First-principles data

Crystal; Symmetry; System; Method; Remark; Result; experiment
Rb2Sn2O3; R-3m; +2.4% shear strain between [1-100] and [0001]; DFT (PBEsol); without LO-TO splitting; highest zone-center phonon frequency 674 cm-1; -
monoclinic Hf3Se4Te2; C2/m; at 1.5 GPa; rev-vdW-DF2; -; volume 25.6 Å³/atom; -
Ta2WSiC4; P3m1; +2.25% biaxial strain in the (0001) plane; DFT (r2SCAN); -; volume 13.2 Å³/atom; -
cubic KSbN2; Fd-3m; -; PET-OMAD-S (machine-learned potential); -; volume 22.0 Å³/atom; -
tetragonal La3Pt2N3P2; I4/mmm; -; hybrid DFT (HSE06); -; formation energy -1.19 eV/atom; -
Hf3Pt2NiGe3; P3m1; -; r²SCAN-L; -; hole mass (harmonic mean over directions) 0.414 m_e; -
V5CoSi2; P-4m2; -; DFT (PBEsol); -; volume 12.1 Å³/atom; -
cubic BaTiO3; Pm-3m; -; GW (G0W0@PBE); -; calculated band gap 3.06 eV; band gap = 3.41 eV (thermal gap from high-temperature equilibrium conductivity (above 600 C), conductivity minimum vs PO2)
trigonal LiLaPt2Al2; P-3m1; -; hybrid DFT (HSE06); -; volume 18.9 Å³/atom; -
Nb3Pt4; I4/mmm; -; DFT (r2SCAN); -; "density 15.14 g/cm³; mean distance to the nearest neighbour 2.726 Å; lattice constant a 3.382 Å; lattice constant c 20.32 Å; mean distance from the Nb site to its first shell of neighbours 2.953 Å"; -
rhombohedral Ge3Sn4C3; R3m; at 2.5 GPa; DFT (PBEsol); -; volume 18.3 Å³/atom; -
cubic selenium(VI) fluoride (SeF6); Im-3m; at 6 GPa; vdW-DF; doubtful; hole mass (harmonic mean over directions) 4.746 m_e; -
Nb2CoNi2Si4; P3m1; -; DFT (PBEsol); -; formation energy -0.27 eV/atom; -
monoclinic Na5BiO5; C2/m; -; DFT (r2SCAN); -; calculated band gap 1.51 eV; -
monoclinic NiSeBr; C2/m; -; TPSSh; -; calculated smallest direct gap 0.638 eV; -
trigonal Hg5CdS3Se3; P3m1; -; DFT (r2SCAN); -; "density 7.211 g/cm³; mean distance to the nearest neighbour 2.602 Å; lattice constant a 4.283 Å; lattice constant c 21.00 Å; mean distance from the Cd site to its 4 nearest neighbours 2.619 Å"; -